r²SCAN+rVV10 predicts that the etch step (*O)SiF3 + HF(g) + NH3(g) → *OH + NH3(g) + SiF4(g) (HF breaking the last Si-O back bond, with NH3 as the proton's relay) on (101) surface of α-cristobalite SiO2 with a single-silanol density of 4.9 nm⁻² (1.63 nm² surface cell) has a ZPVE term in ΔEr (sep. reactants → sep. products) of 0.06 eV.